Ir(CO)₃/IrAl(110) with mixed Al/Ir termination / rev-vdW-DF2 (remark: this method missed its lab check) / formation energy taking Ir(s), CH₄(g), H₂O(g) and H₂(g) as the reference states 3.71 eV
interstitial fluorine in amorphous indium gallium zinc oxide (In:Ga:Zn = 10:1:1), fluoride site at q = -1, F–In bond lengths 2.26 and 2.31 Å, Fermi level at the CBM, referenced to ½F₂ / r²SCAN (remark: a learned potential made the glass; not checked against measurements; one site in one model) / E_f (q = -1) -3.34 eV
cyclo-C(CH₃)CH₂CH₂CH₂CH₂_ads at the Rh(111) surface / RPBE//rev-vdW-DF2 (remark: the same calculation in rev-vdW-DF2 missed its lab check; some starts fell apart, so it may be short-lived) / formation energy with CH₄(g) and H₂(g) as reference states 6.23 eV
SiH₃SiH₂(ads) on Ru(101̄5) / optB88-vdW//rev-vdW-DF2 (remark: the same calculation in rev-vdW-DF2 missed its lab check; an adsorbate has partly split; some starts fell apart, so it may be short-lived) / formation energy with SiH₄(g) and H₂(g) as reference states -3.73 eV
atomic H coadsorbed with a pre-existing CH₃ adlayer (5.6 nm⁻²) on Al-terminated RuAl(100), lateral cell area: 1.07 nm² / optB88-vdW//rev-vdW-DF2 (remark: the same calculation in rev-vdW-DF2 missed its lab check on clean surfaces) / H₂(g)-referenced formation energy -0.19 eV / ΔE_ads relative to the clean surface (positive = weaker adsorption) 0.06 eV
MoI on Mo(110) with 8.0 preadsorbed O atoms per nm², lateral cell area: 1.12 nm² / RPBE//rev-vdW-DF2 (remark: the same calculation in rev-vdW-DF2 missed its lab check on clean surfaces; the layer rearranges into a higher form than its reference, and a lower one may exist) / formation energy (reference species: Mo(s), HI(g), H₂(g)) 0.03 eV
Mo(NH)(OH)Cl on Mo/N-terminated β-Mo₂N(001) / optB88-vdW//rev-vdW-DF2 (remark: the same calculation in rev-vdW-DF2 missed its lab check) / formation energy relative to Mo(s), HCl(g), NH₃(g), H₂O(g) and H₂(g) -3.19 eV
chlorine substituting for oxygen in amorphous InGaZnO₄, O site originally coordinated by Ga (1.83 Å) and three In (2.11, 2.18, 2.27 Å), E_F at the CBM, referenced to ½Cl₂ and ½O₂ / r²SCAN (remark: a learned potential made the glass; not checked against measurements; one site in one model; the ion has left its site, so it's more like an interstitial near a neutral vacancy; includes a lasting rearrangement of the glass) / E_f (q = -1) 2.60 eV